DFT results

r2SCAN+D3(BJ) run on Hf2SnS6 (space group C2/m) finished: electron effective mass m* = 0.60 m₀
PBE run on Si(111) surface, 15.8-Å-thick slab passivated with hydrogen finished: surface formation energy with respect to the bulk and H₂ molecules = 0.110 J/m^2